Relaxed structures from a DFT study of interstitial H near the interface of orthorhombic HfO2(100) on amorphous SiO2

They can include metastable forms and reference structures, such as a clean host or a free molecule. Learned potentials proposed many of the starting structures, and made any amorphous part.

A periodic cell (HHf50O174Si37, net moment 1 μB), relaxed in r2SCAN:
262
Lattice="11.2608 0 0 0.0512 11.2991 0 0 0 25.829" pbc="T T T"
O 8.598 5.817 0.019
O 11.21 10.121 0.041
O 2.894 6.014 0.131
O 6.722 0.989 0.193
O 4.927 7.599 0.2
O 9.275 1.865 0.287
O 7.255 8.778 0.267
O 4.83 4.12 0.401
O 0.162 6.402 0.38
O 2.481 10.901 0.364
Hf 2.363 1.813 0.931
Hf 9.074 4.032 0.964
Hf 3.546 9.263 1.088
Hf 11.244 8.432 1.158
Hf 5.853 2.756 1.341
Hf 1.406 5.035 1.297
Hf 4.64 5.843 1.291
Hf 6.818 10.576 1.317
Hf 10.433 0.56 1.408
Hf 8.193 7.307 1.484
O 10.966 3.764 1.712
O 8.789 10.721 1.746
O 4.182 1.578 1.78
O 6.558 6.156 1.835
O 1.863 8.288 1.837
O 0.927 1.069 2.434
O 7.63 3.287 2.404
O 5.23 10.022 2.383
O 2.042 3.318 2.489
O 8.955 5.44 2.521
O 3.076 5.518 2.555
O 9.894 7.887 2.575
O 11.022 10.134 2.64
O 4.165 7.8 2.655
O 6.425 0.974 2.752
O 7.432 8.847 2.901
O 5.244 4.072 2.976
O 0.713 6.13 3.023
O 2.972 10.621 3.006
O 9.762 1.661 3.062
Hf 4.553 0.477 3.583
Hf 0.217 2.836 3.586
Hf 7.08 5.152 3.623
Hf 2.416 7.326 3.663
Hf 9.248 9.681 3.685
Hf 7.893 1.816 4.011
Hf 3.448 4.032 4.029
Hf 10.174 6.293 4.025
Hf 5.642 8.541 3.96
Hf 1.232 10.841 3.973
O 3.505 1.964 4.468
O 10.3 4.198 4.515
O 5.771 6.495 4.49
O 1.244 8.756 4.493
O 8.099 11.074 4.539
O 0.495 1.301 5.002
O 7.261 3.563 5.049
O 5.048 10.309 5.005
O 2.762 5.793 5.071
O 9.497 8.101 5.055
O 1.669 3.536 5.217
O 3.9 8.062 5.239
O 10.682 10.346 5.238
O 6.162 1.292 5.322
O 8.457 5.778 5.251
O 9.119 2.013 5.745
O 4.646 4.236 5.73
O 0.161 6.519 5.722
O 6.912 8.78 5.669
O 2.458 11.054 5.699
Hf 2.289 1.802 6.267
Hf 9.065 4.05 6.293
Hf 4.557 6.325 6.264
Hf 0.06 8.597 6.255
Hf 6.827 10.851 6.263
Hf 10.313 0.63 6.596
Hf 1.341 5.114 6.631
Hf 8.079 7.398 6.593
Hf 3.632 9.65 6.602
Hf 5.841 2.866 6.652
O 6.393 6.198 7.108
O 1.902 8.524 7.12
O 4.106 1.729 7.182
O 10.896 3.955 7.163
O 8.636 10.781 7.161
O 0.825 1.127 7.574
O 9.859 7.926 7.631
O 5.392 10.203 7.636
O 7.607 3.419 7.713
O 3.129 5.641 7.659
O 8.739 5.66 7.837
O 4.26 7.942 7.833
O 10.989 10.169 7.799
O 1.981 3.371 7.913
O 6.5 1.149 7.954
O 0.757 6.23 8.341
O 7.491 8.525 8.328
O 9.733 1.736 8.416
O 5.233 3.937 8.421
O 3.063 10.772 8.364
Hf 4.722 0.641 8.937
Hf 0.181 2.875 8.931
Hf 6.918 5.196 8.899
Hf 2.491 7.397 8.852
Hf 9.186 9.701 8.863
Hf 1.213 10.782 9.128
Hf 10.164 6.397 9.17
Hf 7.896 1.917 9.336
Hf 3.409 4.021 9.327
Hf 5.67 8.671 9.277
O 1.2 8.724 9.639
O 5.668 6.573 9.673
O 10.266 4.324 9.815
O 8.226 11.209 9.941
O 3.508 1.948 9.968
O 0.62 1.217 10.087
O 2.713 5.812 10.231
O 9.553 8.139 10.218
O 5.121 10.43 10.238
O 10.66 10.341 10.334
O 7.263 3.699 10.395
O 8.37 5.952 10.385
O 3.858 8.166 10.506
O 6.146 1.448 10.599
O 1.585 3.528 10.602
O 4.622 4.285 11.041
O 11.253 6.541 11.008
O 6.958 8.913 10.952
O 9.1 2.195 11.145
O 2.243 10.81 11.097
Hf 4.437 6.38 11.418
Hf 0.126 8.636 11.418
Hf 2.161 1.549 11.488
Hf 9 4.261 11.479
Hf 6.704 10.923 11.645
Hf 9.948 0.407 11.658
Hf 1.225 5.254 11.832
Hf 8.203 7.536 11.827
Hf 5.884 3.039 12.089
O 6.354 6.331 12.14
O 1.817 8.209 12.279
Hf 3.343 9.476 12.273
O 10.808 3.981 12.493
O 0.281 1.475 12.595
O 8.437 11.026 12.565
O 3.004 5.788 12.808
O 3.469 0.998 12.924
O 9.869 8.159 12.866
O 10.973 10.289 12.909
O 8.757 5.786 12.968
O 6.084 1.258 13.106
O 4.598 7.72 13.139
O 5.171 10.346 13.056
O 1.892 3.273 13.233
O 7.452 3.782 13.204
Si 0.278 2.868 13.393
O 7.271 8.238 13.535
O 4.534 3.409 13.571
Si 6.077 7.199 13.553
Si 4.782 0.504 13.753
O 0.794 5.84 13.756
Si 10.32 9.26 13.996
Si 7.795 5.131 14.125
O 2.721 9.853 14.146
Si 2.276 6.11 14.298
Si 3.153 3.497 14.361
O 6.455 5.978 14.599
O 0.326 8.701 14.813
O 10.994 2.69 14.854
O 9.193 9.61 15.105
O 2.879 4.871 15.156
O 2.558 7.425 15.166
Si 1.901 8.911 15.152
O 4.744 0.669 15.381
O 2.827 2.33 15.443
O 8.682 4.968 15.461
O 0.383 0.298 15.951
Si 11.025 1.765 16.178
Si 4.071 1.822 16.339
O 9.49 7.351 16.409
O 5.012 3.155 16.498
O 9.472 1.563 16.585
Si 9.202 8.943 16.598
Si 9.385 5.767 16.694
O 1.831 9.521 16.674
O 10.782 5.016 17.03
Si 0.595 10.462 17.124
O 0.55 2.626 17.298
O 7.454 3.095 17.268
O 7.779 9.153 17.398
O 10.447 9.662 17.376
Si 5.993 3.599 17.704
Si 8.644 2.181 17.824
O 3.646 1.399 17.852
Si 11.044 3.81 18.095
O 6.054 5.176 18.101
O 8.6 5.574 18.079
O 0.937 11.292 18.476
O 7.983 0.974 18.658
O 9.684 3.104 18.671
Si 7.07 8.917 18.866
O 5.516 2.781 19.013
Si 7.298 5.811 18.967
O 5.459 9.092 19.153
Si 4.215 1.874 19.317
O 0.672 4.325 19.314
O 7.279 7.38 19.269
O 1.254 6.918 19.643
Si 8.416 0.103 19.943
O 7.809 9.932 19.887
Si 0.335 10.959 19.938
O 10 0.018 19.989
O 4.686 0.571 20.123
O 0.513 9.377 20.078
Si 1.162 5.452 20.328
O 3.247 2.684 20.359
O 7.426 5.049 20.38
O 3.069 8.749 20.352
Si 1.54 8.247 20.532
Si 4.676 8.811 20.568
O 2.642 5.142 20.87
O 0.992 0.485 21.116
O 5.064 4.319 21.222
O 7.966 0.891 21.253
O 5.18 7.451 21.298
Si 3.533 3.923 21.406
O 0.184 5.529 21.624
Si 4.668 0.211 21.706
Si 6.571 4.607 21.675
O 5.033 9.936 21.686
O 1.104 7.939 22.068
O 7.244 3.27 22.258
O 3.252 0.5 22.37
Si 7.233 1.673 22.422
O 5.73 1.098 22.536
Si 1.674 0.689 22.552
O 6.485 5.777 22.796
Si 0.447 6.635 22.786
Si 5.448 7.025 22.842
O 3.283 3.723 23.003
O 1.338 2.15 23.173
O 4.056 6.691 23.581
O 10.345 6.808 23.628
O 1.246 10.862 23.628
O 6.159 8.209 23.712
O 8.07 1.369 23.776
O 1.576 6.195 23.84
Si 2.447 2.911 24.137
Si 2.806 6.941 24.606
H 11.103 4.127 24.794
O 3.29 1.82 24.958
O 10.247 4.538 24.978
O 2.599 8.457 25.124
Si 10.058 6.34 25.174
Si 5.882 8.635 25.229
Si 1.163 10.987 25.222
Si 7.882 1.854 25.28
O 1.746 3.628 25.487
O 7.359 3.345 25.634
O 5.198 10.049 25.63
O 0.58 1.159 25.726
O 9.666 7.899 25.82

A periodic cell (HHf50O174Si37, net moment 1 μB), relaxed in r2SCAN:
262
Lattice="11.2608 0 0 0.0512 11.2991 0 0 0 25.829" pbc="T T T"
O 2.885 5.981 0.132
O 9.657 7.967 0.075
O 11.195 10.185 0.082
O 6.827 0.995 0.194
O 4.942 7.607 0.213
O 0.364 6.76 0.315
O 7.258 8.799 0.255
O 4.907 4.1 0.374
O 2.46 10.927 0.396
Hf 2.42 1.837 0.949
Hf 9.083 4.17 0.94
Hf 1.106 4.965 0.974
Hf 3.563 9.278 1.091
Hf 11.246 8.531 1.238
Hf 4.619 5.819 1.269
Hf 6.844 10.566 1.338
Hf 5.899 2.768 1.375
Hf 10.486 0.543 1.532
Hf 8.172 7.341 1.494
O 4.229 1.602 1.782
O 10.887 3.607 1.768
O 6.558 6.137 1.82
O 8.817 10.75 1.769
O 1.872 8.41 1.887
O 7.69 3.298 2.398
O 2.022 3.385 2.433
O 5.247 10.059 2.397
O 0.99 1.072 2.464
O 8.982 5.498 2.491
O 3.175 5.556 2.622
O 4.167 7.853 2.646
O 9.875 7.928 2.62
O 6.464 0.993 2.745
O 11.027 10.185 2.714
O 0.695 6.118 2.93
O 7.426 8.889 2.887
O 5.282 4.018 2.986
O 3.013 10.671 3.046
O 9.768 1.628 3.092
Hf 4.594 0.508 3.609
Hf 0.266 2.858 3.606
Hf 7.085 5.174 3.62
Hf 2.416 7.293 3.604
Hf 9.244 9.69 3.741
Hf 7.907 1.84 4.025
Hf 3.437 4.064 4.003
Hf 10.221 6.306 4.024
Hf 5.631 8.556 3.967
Hf 1.292 10.838 4.02
O 3.486 1.97 4.454
O 10.308 4.213 4.506
O 5.772 6.502 4.484
O 1.254 8.748 4.508
O 8.095 11.094 4.559
O 0.509 1.304 5.016
O 5.058 10.325 5.023
O 7.274 3.582 5.054
O 2.744 5.813 5.099
O 9.511 8.109 5.079
O 1.676 3.552 5.207
O 8.472 5.796 5.235
O 3.919 8.07 5.244
O 6.155 1.311 5.311
O 10.689 10.35 5.27
O 4.646 4.249 5.721
O 0.169 6.521 5.718
O 6.934 8.797 5.662
O 2.468 11.059 5.742
O 9.131 2.028 5.754
Hf 2.304 1.821 6.271
Hf 9.077 4.069 6.289
Hf 4.559 6.331 6.259
Hf 0.079 8.603 6.267
Hf 6.834 10.871 6.274
Hf 10.327 0.642 6.607
Hf 5.846 2.889 6.647
Hf 1.36 5.127 6.64
Hf 8.09 7.407 6.593
Hf 3.651 9.648 6.614
O 6.401 6.205 7.104
O 1.919 8.53 7.134
O 4.12 1.738 7.18
O 10.909 3.961 7.16
O 8.645 10.791 7.171
O 0.841 1.14 7.583
O 9.872 7.934 7.641
O 5.408 10.207 7.646
O 7.619 3.432 7.711
O 3.147 5.648 7.676
O 8.752 5.67 7.831
O 4.274 7.949 7.844
O 11.003 10.18 7.812
O 6.512 1.159 7.946
O 1.997 3.382 7.905
O 0.77 6.244 8.341
O 7.503 8.53 8.332
O 9.745 1.744 8.423
O 5.244 3.946 8.42
O 3.081 10.777 8.38
Hf 4.734 0.651 8.938
Hf 0.195 2.884 8.929
Hf 6.929 5.207 8.895
Hf 2.506 7.408 8.861
Hf 9.198 9.71 8.867
Hf 1.228 10.791 9.134
Hf 10.175 6.408 9.171
Hf 7.906 1.927 9.332
Hf 3.421 4.036 9.327
Hf 5.685 8.68 9.283
O 1.213 8.734 9.648
O 5.678 6.58 9.678
O 10.274 4.333 9.81
O 8.233 11.218 9.944
O 3.519 1.959 9.966
O 0.632 1.227 10.091
O 2.725 5.824 10.239
O 9.564 8.149 10.224
O 5.138 10.441 10.24
O 10.671 10.351 10.341
O 7.274 3.71 10.391
O 8.38 5.962 10.382
O 3.872 8.177 10.519
O 6.157 1.459 10.594
O 1.594 3.542 10.589
O 4.631 4.294 11.041
O 11.264 6.551 11.007
O 6.97 8.921 10.958
O 9.109 2.204 11.145
O 2.252 10.818 11.107
Hf 4.451 6.39 11.424
Hf 0.136 8.646 11.421
Hf 2.175 1.56 11.484
Hf 9.013 4.269 11.473
Hf 6.718 10.932 11.643
Hf 9.959 0.418 11.661
Hf 1.24 5.267 11.828
Hf 8.215 7.542 11.829
Hf 5.899 3.048 12.082
O 6.367 6.335 12.145
O 1.825 8.216 12.29
Hf 3.349 9.483 12.284
O 10.822 3.991 12.485
O 0.294 1.484 12.599
O 8.45 11.035 12.567
O 3.015 5.801 12.812
O 3.482 1.006 12.92
O 9.881 8.164 12.868
O 10.981 10.298 12.915
O 8.772 5.791 12.965
O 6.096 1.265 13.102
O 5.182 10.352 13.057
O 1.915 3.289 13.206
O 7.466 3.785 13.2
O 4.612 7.723 13.152
Si 0.302 2.884 13.382
O 7.286 8.241 13.54
O 4.553 3.42 13.57
Si 6.093 7.202 13.56
Si 4.794 0.512 13.747
O 0.803 5.846 13.756
Si 10.326 9.266 13.997
Si 7.812 5.132 14.121
O 2.73 9.859 14.161
Si 3.166 3.509 14.346
Si 2.283 6.119 14.3
O 6.476 5.98 14.605
O 0.33 8.71 14.821
O 11.059 2.724 14.858
O 9.19 9.604 15.1
O 2.888 4.876 15.153
O 2.559 7.43 15.177
Si 1.904 8.918 15.164
O 4.75 0.677 15.375
O 2.823 2.334 15.416
O 8.705 4.959 15.453
O 0.392 0.302 15.952
Si 11.051 1.778 16.163
Si 4.059 1.825 16.321
O 9.499 7.344 16.412
O 9.481 1.596 16.511
O 4.991 3.161 16.497
Si 9.194 8.934 16.589
Si 9.395 5.758 16.692
O 1.822 9.523 16.688
O 10.787 5.005 17.047
Si 0.581 10.464 17.126
O 7.44 3.078 17.235
O 0.554 2.617 17.316
O 7.761 9.13 17.378
O 10.428 9.666 17.371
Si 5.987 3.58 17.698
O 3.618 1.399 17.828
Si 8.64 2.163 17.761
Si 11.027 3.79 18.107
O 6.048 5.152 18.112
O 8.593 5.557 18.065
O 8.006 0.908 18.546
O 0.893 11.294 18.487
O 9.659 3.071 18.649
Si 7.037 8.893 18.837
O 5.525 2.733 18.999
Si 7.298 5.796 18.959
O 5.421 9.036 19.117
Si 4.202 1.851 19.289
O 7.276 7.366 19.257
O 0.62 4.291 19.358
O 1.223 6.879 19.663
Si 8.377 0.085 19.878
O 7.742 9.93 19.86
Si 0.293 10.929 19.941
O 10.003 11.26 20.015
O 4.637 0.523 20.075
O 0.501 9.35 20.061
O 3.259 2.669 20.345
O 7.441 5.049 20.379
Si 1.116 5.421 20.364
O 3.047 8.709 20.352
Si 1.514 8.216 20.538
Si 4.655 8.768 20.545
O 2.591 5.101 20.911
O 0.928 0.458 21.131
O 7.885 0.953 21.124
O 5.047 4.373 21.159
O 5.168 7.425 21.295
Si 3.539 3.908 21.392
O 5.037 9.904 21.645
Si 4.63 0.166 21.656
Si 6.547 4.636 21.653
O 0.142 5.52 21.66
O 1.069 7.931 22.075
O 7.176 3.281 22.249
O 3.214 0.41 22.332
Si 7.162 1.683 22.324
Si 1.651 0.653 22.545
O 5.674 1.09 22.474
O 6.48 5.783 22.793
Si 0.437 6.624 22.818
Si 5.442 7.03 22.848
O 3.359 3.652 22.989
O 1.364 2.128 23.156
O 4.064 6.681 23.598
O 8.026 1.356 23.665
O 10.346 6.804 23.675
O 6.146 8.228 23.706
O 1.205 10.868 23.657
O 1.602 6.196 23.834
Si 2.512 2.84 24.111
Si 2.816 6.943 24.63
O 3.315 1.722 24.934
O 2.66 8.47 25.136
H 10.233 1.832 25.246
Si 7.865 1.852 25.159
Si 5.878 8.65 25.228
Si 1.157 11.025 25.249
Si 10.137 6.451 25.26
O 1.873 3.557 25.479
O 10.64 4.791 25.491
O 7.484 3.343 25.605
O 5.215 10.074 25.639
O 0.559 1.211 25.738
O 9.424 1.781 25.818
O 8.586 5.897 25.773

A periodic cell (HHf50O174Si37, charge -1), relaxed in r2SCAN:
262
Lattice="11.2608 0 0 0.0512 11.2991 0 0 0 25.829" pbc="T T T"
O 9.656 8.011 0.009
O 6.748 1.222 0.135
O 11.12 10.271 0.063
O 2.873 6.038 0.172
O 4.947 7.657 0.225
O 0.363 6.808 0.324
O 7.242 8.891 0.286
O 9.189 1.904 0.43
O 2.418 10.93 0.378
O 4.767 4.108 0.473
Hf 2.418 1.866 0.942
Hf 9.073 4.126 0.937
Hf 1.095 4.981 0.957
Hf 3.566 9.329 1.075
Hf 6.815 10.832 1.15
Hf 11.26 8.614 1.195
Hf 5.943 2.792 1.335
Hf 4.626 5.861 1.281
Hf 10.389 0.656 1.446
Hf 8.2 7.411 1.401
O 4.227 1.567 1.761
O 8.733 10.698 1.777
O 10.876 3.698 1.854
O 6.564 6.184 1.858
O 1.868 8.447 1.885
O 2.041 3.424 2.43
O 5.374 10.095 2.357
O 0.963 1.117 2.457
O 7.708 3.354 2.481
O 8.876 5.616 2.572
O 4.167 7.929 2.646
O 9.912 7.923 2.552
O 6.479 1.063 2.724
O 3.237 5.605 2.674
O 10.998 10.213 2.688
O 0.736 6.127 2.95
O 3.034 10.672 3.02
O 5.309 4.021 3.063
O 7.512 8.553 3.061
O 9.788 1.624 3.172
Hf 4.608 0.53 3.568
Hf 0.28 2.862 3.606
Hf 7.046 5.122 3.633
Hf 2.436 7.331 3.602
Hf 9.231 9.68 3.7
Hf 5.653 8.589 3.938
Hf 7.929 1.845 4.023
Hf 3.445 4.079 4.004
Hf 10.275 6.302 4.003
Hf 1.268 10.863 3.963
O 3.491 1.973 4.452
O 10.308 4.239 4.527
O 5.797 6.518 4.483
O 1.252 8.766 4.501
O 8.062 11.07 4.533
O 0.522 1.307 5.027
O 5.058 10.341 5.004
O 7.274 3.592 5.082
O 2.745 5.832 5.116
O 9.543 8.098 5.053
O 1.682 3.559 5.216
O 8.443 5.834 5.204
O 3.928 8.079 5.24
O 6.162 1.324 5.314
O 10.677 10.363 5.253
O 4.648 4.264 5.743
O 0.174 6.526 5.735
O 6.915 8.811 5.708
O 2.459 11.058 5.721
O 9.125 2.044 5.784
Hf 0.08 8.621 6.245
Hf 2.309 1.814 6.256
Hf 9.079 4.1 6.279
Hf 4.565 6.348 6.253
Hf 6.832 10.878 6.262
Hf 10.335 0.65 6.592
Hf 1.371 5.133 6.64
Hf 8.094 7.423 6.575
Hf 3.65 9.661 6.589
Hf 5.85 2.894 6.65
O 6.405 6.218 7.111
O 1.92 8.536 7.13
O 4.122 1.745 7.181
O 10.906 3.97 7.167
O 8.645 10.803 7.167
O 0.841 1.151 7.583
O 9.871 7.952 7.633
O 5.4 10.224 7.64
O 7.623 3.446 7.722
O 3.156 5.658 7.686
O 8.758 5.684 7.821
O 4.276 7.962 7.842
O 11.007 10.19 7.803
O 1.999 3.391 7.912
O 6.513 1.171 7.955
O 0.774 6.25 8.35
O 7.508 8.54 8.347
O 9.75 1.744 8.439
O 5.249 3.953 8.431
O 3.077 10.788 8.374
Hf 4.732 0.658 8.93
Hf 0.193 2.892 8.923
Hf 6.93 5.218 8.889
Hf 2.507 7.421 8.854
Hf 9.199 9.722 8.856
Hf 1.227 10.802 9.124
Hf 10.177 6.421 9.162
Hf 7.909 1.938 9.328
Hf 3.42 4.05 9.322
Hf 5.686 8.69 9.273
O 1.213 8.743 9.649
O 5.676 6.59 9.681
O 10.273 4.343 9.812
O 3.523 1.969 9.969
O 8.238 11.226 9.954
O 0.642 1.235 10.087
O 2.724 5.837 10.243
O 9.564 8.159 10.222
O 5.144 10.45 10.234
O 10.672 10.362 10.339
O 7.273 3.72 10.396
O 8.38 5.972 10.379
O 3.87 8.189 10.525
O 6.159 1.468 10.6
O 1.594 3.552 10.594
O 4.627 4.303 11.047
O 11.261 6.559 11.007
O 6.963 8.927 10.967
O 2.256 10.824 11.108
O 9.107 2.213 11.153
Hf 4.451 6.399 11.423
Hf 0.131 8.656 11.416
Hf 2.175 1.569 11.477
Hf 9.013 4.278 11.471
Hf 6.713 10.94 11.642
Hf 9.947 0.422 11.658
Hf 1.238 5.275 11.826
Hf 8.21 7.547 11.823
Hf 5.897 3.054 12.075
O 6.367 6.336 12.147
O 1.816 8.225 12.295
Hf 3.341 9.488 12.284
O 10.82 3.998 12.487
O 0.292 1.488 12.59
O 8.441 11.046 12.576
O 3.011 5.812 12.812
O 3.473 1.018 12.925
O 9.879 8.16 12.864
O 10.964 10.301 12.921
O 8.768 5.793 12.972
O 6.087 1.272 13.106
O 5.171 10.359 13.055
O 1.909 3.298 13.211
O 7.462 3.785 13.199
O 4.613 7.724 13.159
Si 0.296 2.885 13.377
O 7.285 8.241 13.542
O 4.554 3.431 13.572
Si 6.094 7.202 13.561
Si 4.784 0.518 13.747
O 0.8 5.854 13.758
Si 10.316 9.259 13.998
Si 7.808 5.126 14.124
O 2.723 9.864 14.169
Si 3.165 3.522 14.342
Si 2.28 6.13 14.3
O 6.478 5.982 14.609
O 11.035 2.708 14.846
O 0.323 8.711 14.824
O 9.173 9.562 15.105
O 2.89 4.888 15.152
O 2.552 7.439 15.184
Si 1.895 8.927 15.172
O 4.733 0.674 15.377
O 2.824 2.351 15.414
O 8.691 4.925 15.46
O 0.366 0.279 15.928
Si 11.043 1.762 16.153
Si 4.044 1.821 16.326
O 9.491 7.296 16.429
O 9.482 1.577 16.53
O 5.007 3.128 16.54
Si 9.181 8.886 16.593
Si 9.382 5.71 16.71
O 1.802 9.531 16.7
O 10.783 4.971 17.059
Si 0.543 10.458 17.123
O 0.571 2.601 17.288
O 7.45 3.005 17.315
O 7.749 9.063 17.385
O 10.409 9.632 17.369
O 3.553 1.393 17.814
Si 8.673 2.106 17.819
Si 5.992 3.49 17.771
Si 11.053 3.756 18.114
O 8.583 5.481 18.079
O 6.05 5.051 18.219
O 0.741 0.035 18.468
O 8.087 0.837 18.607
O 9.704 3.022 18.682
Si 7.047 8.81 18.853
O 5.517 2.586 19.027
Si 7.32 5.712 19.026
O 5.432 8.932 19.127
Si 4.144 1.771 19.296
O 0.667 4.255 19.349
O 7.311 7.289 19.282
O 1.235 6.84 19.662
O 7.734 9.851 19.874
O 4.452 0.381 20.027
O 0.634 9.351 19.995
Si 0.299 10.911 19.951
Si 8.434 11.297 19.953
O 9.997 11.105 20.133
O 3.265 2.628 20.374
Si 1.162 5.381 20.366
O 3.103 8.589 20.405
O 7.5 4.986 20.452
Si 1.548 8.171 20.538
Si 4.705 8.686 20.579
O 2.652 5.079 20.882
O 0.932 0.484 21.104
O 7.854 0.844 21.188
O 5.097 4.313 21.155
O 5.251 7.363 21.34
Si 3.582 3.879 21.399
Si 4.56 0.091 21.624
O 5.079 9.855 21.643
Si 6.586 4.54 21.715
O 0.202 5.468 21.67
O 1.027 7.917 22.053
O 5.558 1.117 22.341
O 7.184 3.172 22.296
O 3.161 0.257 22.356
Si 7.109 1.562 22.401
Si 1.625 0.652 22.542
Si 0.45 6.596 22.817
O 6.491 5.691 22.856
Si 5.493 6.972 22.9
O 3.391 3.674 22.999
O 1.407 2.154 23.102
O 4.094 6.678 23.639
O 10.356 6.759 23.668
O 6.21 8.172 23.744
O 1.112 10.917 23.662
O 7.778 1.108 23.782
O 1.628 6.219 23.836
Si 2.515 2.858 24.103
H 8.99 3.027 24.247
Si 2.83 6.967 24.648
O 3.294 1.725 24.923
Si 8.047 2.156 25.042
O 2.664 8.499 25.129
Si 5.885 8.687 25.231
Si 10.158 6.461 25.267
Si 1.101 11.109 25.251
O 1.885 3.601 25.458
O 10.664 4.821 25.538
O 5.191 10.117 25.559
O 7.32 3.515 25.745
O 0.568 1.282 25.771
O 8.613 5.919 25.798
